crystal & symmetry & theory & energy offset between the first and second valence bands [eV] \\
\hline
monoclinic bismuth indium gallium sulfide (BiInGa$_2$S$_6$) & C2/c, No. 15 & DFT-r2SCAN & 0.20 \\
tetragonal Sc$_2$O$_2$Te & I4/mmm, No. 139 & DFT-r2SCAN & 1.99 \\
rhombohedral ordered NaBr$_{0.2}$Cl$_{0.8}$ & R$\bar{3}$m, No. 166 & DFT-r2SCAN & 0.00 \\
monoclinic rubidium hafnium fluoride (Rb$_3$HfF$_7$) & Cm, No. 8 & DFT-r2SCAN & 0.00 \\
tetragonal lithium barium arsenide (Li$_2$BaAs$_2$) & I4/mmm, No. 139 & DFT-r2SCAN & 0.00 \\
trigonal thallium palladium platinum sulfide (Tl$_2$Pd$_3$PtS$_6$) & P$\bar{3}$m1, No. 164 & DFT-r2SCAN & 0.22 \\
monoclinic Sr$_2$GaSbO$_6$ & P2$_1$/c, No. 14 & DFT-r2SCAN & 0.00 \\
orthorhombic lithium neodymium rhenium nitride (Li$_2$NdReN$_4$) & Pmn2$_1$, No. 31 & DFT-r2SCAN & 0.13 \\
trigonal InSeI (indium selenide iodide) & P3m1, No. 156 & r2SCAN+rVV10 & 0.01 \\
Ag2SO3 & P21/c & DFT-r2SCAN & 0.10 \\
C11H11AgN2O3S & P-1 & r2SCAN+rVV10 & 0.18 \\
rhombohedral cesium lanthanum actinium sulfide (Cs$_4$LaAc$_3$S$_8$) & R$\bar{3}$m, No. 166 & r2SCAN+rVV10 & 0.00 \\
CaPb2(BO3)2 & C2/m & DFT-r2SCAN & 0.09 \\
orthorhombic Cs$_2$SiP$_2$ & Ibam, No. 72 & r2SCAN+rVV10 & 0.76 \\
triclinic CaH$_4$P$_2$O$_8$ (calcium dihydrogen phosphate) & P$\bar{1}$, No. 2 & DFT-r2SCAN & 0.01 \\
monoclinic samarium holmium bromide (SmHoBr$_3$) & C2/m, No. 12 & r2SCAN+rVV10 & 0.14 \\
orthorhombic cesium calcium aluminum fluoride (CsCaAlF$_6$) & Imma, No. 74 & DFT-r2SCAN & 0.00 \\
orthorhombic bismuth aluminum selenide (Bi$_3$AlSe$_6$) & Cmc2$_1$, No. 36 & r2SCAN+rVV10 & 0.09 \\
NaCa2InF8 & Pmmm & DFT-r2SCAN & 0.48 \\
NbVIr2Ge2 & Pm & DFT-r2SCAN & 0.01 \\
monoclinic barium uranium titanium oxide (BaUTiO$_6$) & P2$_1$/c, No. 14 & DFT-r2SCAN & 0.04 \\
monoclinic CaSnO$_3$ (calcium tin oxide) & C2/c, No. 15 & DFT-r2SCAN & 0.03 \\
monoclinic sodium lithium cerium oxide (Na$_2$Li$_2$CeO$_4$) & C2/m, No. 12 & DFT-r2SCAN & 0.27 \\
monoclinic C$_{16}$H$_{10}$Se$_4$ & P2$_1$/c, No. 14 & r2SCAN+rVV10 & 0.00 \\
triclinic C$_{11}$H$_{12}$N$_4$O & P$\bar{1}$, No. 2 & r2SCAN+rVV10 & 0.34 \\
Cs2LiBiF6 & Fm-3m & DFT-r2SCAN & 1.65 \\
tetragonal La$_2$ZrN$_2$S$_2$ & I4/mmm, No. 139 & DFT-r2SCAN & 0.00 \\
monoclinic C$_8$H$_{12}$Cl$_2$N$_6$O$_4$ & C2/c, No. 15 & r2SCAN+rVV10 & 0.00 \\
monoclinic Na$_2$CeSb$_2$S$_6$ & C2/m, No. 12 & r2SCAN+rVV10 & 0.29 \\
monoclinic C$_{11}$H$_{13}$N$_5$O$_4$ & P2$_1$, No. 4 & r2SCAN+rVV10 & 0.00 \\
monoclinic copper gold chloride (CuAuCl$_4$) & C2/c, No. 15 & r2SCAN+rVV10 & 0.00 \\
monoclinic barium tungsten sulfide (BaWS$_4$) & P2$_1$/c, No. 14 & r2SCAN+rVV10 & 0.07 \\